| Compound | System | Functional | Remark | Segregation energy from its most stable site in bulk W (negative if bound) (most stable site) [eV] |
|---|---|---|---|---|
| Si at the Σ7(321)[-111] symmetric tilt GB in bcc W | 1.06 solute atoms per nm² | RPBE | the same calculation in r2SCAN missed its lab check | -1.19 |